Calculated properties

Q: What does HSE06 hybrid DFT give for Ca on Ga's site next to Cl on O's site in β-Ga2O3 [C2/m] (charge +2, spin 1, on the Ga site with 4 O at a mean 1.84 Å and the O site with 3 Ga at a mean 1.91 Å, about C1 symmetry)?
A: The total calcium spin population is 0.01 electrons, the total chlorine spin population is 0.01 electrons, the total gallium spin population is -0.04 electrons and the total oxygen spin population is 2.02 electrons.